Simulation summary

We ran DD-RSH-CAM on Mo at an interstitial site in stibnite antimony trisulfide in Pnma (remark: this charge state isn't settled) and found that its closest molybdenum–sulfur distance, charge state +6 is 2.14 Å, its closest molybdenum–sulfur distance, charge state +5 is 2.16 Å, its closest molybdenum–sulfur distance, charge state +3 is 2.45 Å, its closest molybdenum–sulfur distance, charge state -2 is 2.43 Å and its closest molybdenum–sulfur distance, charge state -3 is 2.46 Å. When Au on Al's site in α-Al2O3 in R-3c (charge -1, spin 1/2, about C1 symmetry, nucleus: O with 3 Al at 1.80 to 1.94 Å and 1 Au at 2.05 Å, 2.05 Å from the atom with the most spin) is calculated with PBEsol on HSE06 geometries, the isotropic ¹⁷O hyperfine constant A_iso is -38.0 MHz, the anisotropic ¹⁷O hyperfine coupling constant b (A∥ = a + 2b) is -20.5 MHz and the atomic spin population (Voronoi partitioning) is 0.119 electrons. We ran PW6B95-D3(BJ)//ωB97X-D3(BJ) on an intermediate complex in the ligand exchange Pt(CH2CHCH2)2 + BH3 → PtH(CH2CHCH2) + BH2CH2CHCH2 in the gas phase (on the singlet surface, new bonds made with the old ones still present) (remark: not checked against measurements) and found that its H(298 K) − ΣH(free reactants, 298 K) is -110.0 kJ/mol. When an O atom (bonded to 3 Hf at 2.01 to 2.09 Å; 2.4 Å from the defect's centre; 3.3 Å into the monoclinic HfO2 from the interface) at an O vacancy (charge 0; 2.5 Å into the monoclinic HfO2 from the interface) in a stack of monoclinic HfO2(001) on amorphous SiO2 is calculated with HSE06 (remark: one small model of the interface), the ground-state intrinsic atomic orbital (IAO) charge on the oxygen atom is -0.72 e.